At the transition-state theory on optB88-vdW//r²SCAN+rVV10 level, the reaction MoCl5 → MoCl4* + Cl* at a full inhibitor layer of butanethiol (bound by BuSH → C4H9S* + ½ H2; 5.9 per nm²) on clean copper (100) surface (1.01 nm² cell, gas at 10 Pa) (remark: not checked against measurements; a product has no bond to the surface, and might desorb; an unconfirmed saddle; each molecule is taken to wait as the bound ion; the adsorbed precursor is ionized, so this holds only at about one per cell; the product can fall back, so it assumes a further step that takes 1 s; with estimated vibrations) shows a log10(net TOF / s⁻¹) at 250 °C, without competing reactions of -8.6, a log10(net TOF / s⁻¹) at 400 °C, without competing reactions of -8.7 and a log10(net TOF / s⁻¹) at 550 °C, without competing reactions of -9.5.
At the ωB97M-V//r²SCAN+rVV10 level, the reaction O-[C10H23Si]* + Ru(EtCp)2 → O-Ru(EtCp)* + [C10H23Si]EtCp (Ru(EtCp)2 = bis(ethylcyclopentadienyl)ruthenium) at a full inhibitor layer of (dimethylamino)dimethyl(octyl)silane (bound by SiMe2(nOct)(NMe2) + H* → SiC10H23* + C2H7N; 2.8 per nm²) on a-SiO₂ with an OH site density of 4.1 sites/nm² (1.45 nm² cell) (remark: not checked against measurements; a structure isn't fully relaxed; from a constrained structure, not a true saddle; one patch of a glass that a learned potential made; the slab has a lower form) shows a transition-state level, with the zero of energy at the separated reactants of 4.31 eV and an activation energy from the adsorbed state of 5.57 eV.
At the optB88-vdW//r²SCAN+rVV10 level, the reaction [C5H7O2]* + Ru(tmm)(CO)3 → [C5H7O2]Ru(tmm)(CO)2* + CO (Ru(tmm)(CO)3 = tricarbonyl(trimethylenemethane)ruthenium) at a full inhibitor layer of acetylacetone (enol) (bound by Hacac + OH* → C5H7O2* + H2O; 2.5 per nm²), less one molecule per cell, on amorphous RuO₂ film on Ru(0001) bearing 3.8 OH/nm² (model of the native oxide on Ru) (1.57 nm² cell) (remark: not checked against measurements; a structure isn't fully relaxed; from a constrained structure, not a true saddle; its electronic state is in doubt; one patch of a glass that a learned potential made; the true top may be higher) shows a transition-state level, with the zero of energy at the separated reactants of 1.62 eV.
According to rev-vdW-DF2//r²SCAN+rVV10, the reaction O-[C3H9Si]* + ZrCp(NMe2)3 → O-Zr(C5H5)(NMe2)2* + [C3H9Si]NMe2 (ZrCp(NMe2)3 = (cyclopentadienyl)tris(dimethylamido)zirconium) at a full inhibitor layer of (dimethylamino)trimethylsilane (bound by SiMe3(NMe2) + H* → SiC3H9* + C2H7N; 2.5 per nm²) on a-HfO₂ with an OH site density of 6.7 sites/nm² (1.19 nm² cell) (remark: not checked against measurements; a spectator ligand has slipped on or left its metal; one patch of a glass that a learned potential made) has an energy of the adsorbed products relative to the separated reactants of 1.02 eV.
At the r²SCAN+rVV10 level, bis(acetylacetonato)dioxomolybdenum adsorbed on a full inhibitor layer of (dimethylamino)trimethylsilane (bound by SiMe3(NMe2) → SiC5H14N* + ½ H2; 2.0 per nm²), less one molecule per cell, on clean tungsten (110) surface (1.48 nm² cell) (remark: not checked against measurements) shows an energy of molecular adsorption, with negative values meaning bound of -5.60 eV.
At the r²SCAN+rVV10 level, bis(ethylcyclopentadienyl)ruthenium adsorbed on a full inhibitor layer of butanethiol (bound by BuSH → C4H9S* + ½ H2; 5.7 per nm²) on Ru(0001)-(2×2)-O (0.25 ML, hcp sites) (1.76 nm² cell) (remark: not checked against measurements) shows an energy of molecular adsorption, with negative values meaning bound of -0.55 eV.
According to transition-state theory on optB88-vdW//r²SCAN+rVV10 (no better than guessing on published processes), the initial uptake of trichloro(cyclopentadienyl)hafnium with no inhibitor on bare cubic TaN(100), distorted versus amorphous SiO2 with 4.1 OH per nm² (precursor at 10 Pa) (remark: r2SCAN+rVV10 missed its lab check on sticking probabilities; first steps on ideal surfaces, not a film's selectivity; one patch of a glass that a learned potential made; the slab has a lower form; this approach missed its lab check on selectivity; uptake on SiO2 may be too low; uptake on TaN(100) may be too high) has a log10(rate on TaN(100) / rate on SiO₂) at 150 °C of 0.2, a log10(rate on TaN(100) / rate on SiO₂) at 250 °C of 1.0 and a log10(rate on TaN(100) / rate on SiO₂) at 350 °C of 1.8.
At the HSE06-D3(BJ)//r²SCAN+rVV10 with a ωB97M-V cluster correction level, the reaction Ge-H* + MoO2Cl2 → Ge-Cl* + MoHO2Cl on H-passivated Ge(100)-2×1 with each dimer atom bonded to one H (1.28 nm² cell) (remark: r2SCAN+rVV10 missed its lab check on barriers) shows a transition-state level, with the zero of energy at the separated reactants of 0.30 eV.
At the HSE06-D3(BJ)//r²SCAN+rVV10 level, the reaction Ru(tmm)(CO)3 → RuC7H6O3* (in which the surface's O-H bond parts; Ru(tmm)(CO)3 = tricarbonyl(trimethylenemethane)ruthenium) at a full inhibitor layer of (dimethylamino)trimethylsilane (bound by SiMe3(NMe2) + H* → SiC3H9* + C2H7N; 2.8 per nm²), less one molecule per cell, on hydroxylated (0001) surface of wurtzite ZnO with 5.6 bridging OH groups per nm² (1.44 nm² cell) (remark: not checked against measurements; other bonds change too; the polar slab has an unscreened field) shows an energy of the adsorbed products relative to the separated reactants of -1.21 eV.
According to transition-state theory on rev-vdW-DF2//r²SCAN+rVV10, the reaction NH2* + OctPO3H2 → C8H18O3P* + NH3 (OctPO3H2 = octylphosphonic acid) on amorphous Si3N4 with 4.3 NH2 and 4.3 NH per nm² (2.33 nm² cell, gas at 10 Pa) (remark: this method missed its lab check on sticking probabilities; its edge-sharing tetrahedra may be unusually reactive; one patch of a glass that a learned potential made; other bonds change too; the slab has a lower form) has a log10(net TOF / s⁻¹) at 150 °C, without competing reactions of 3.3, a log10(net TOF / s⁻¹) at 250 °C, without competing reactions of 3.6, a log10(net TOF / s⁻¹) at 350 °C, without competing reactions of 2.1 and a log10(net TOF / s⁻¹) at 450 °C, without competing reactions of 1.0.
According to r²SCAN+rVV10, bis(acetylacetonato)dioxomolybdenum adsorbed on distorted bare cubic TaN(100) surface (1.54 nm² cell) (remark: not checked against measurements; a structure isn't fully relaxed; crowded by its periodic images; the adsorbed molecule has a nearly broken bond; the ideal slab's distortion is peculiar to this cell) has an energy of molecular adsorption, with negative values meaning bound of -8.20 eV.
According to rev-vdW-DF2//r²SCAN+rVV10, the reaction O-H* + Ru(chd)(CO)3 → O-Ru(CO)3(chd·H)* (Ru(chd)(CO)3 = tricarbonyl(1,3-cyclohexadiene)ruthenium) on amorphous WO3 with 4.1 OH per nm² (a model of tungsten's native oxide) (1.46 nm² cell) (remark: r2SCAN+rVV10 missed its lab check on barriers; a higher saddle may lie on the way; one patch of a glass that a learned potential made) has an activation energy from the adsorbed state of 0.72 eV and a transition-state level, with the zero of energy at the separated reactants of 0.08 eV.